| Crystal | Space group | Method | V/N [Å³/atom] |
|---|---|---|---|
| Zn$_{4}$MgCdO$_{6}$ | Cm | MACE-MPA-0+D3(BJ) (machine-learned potential) | 12.7 |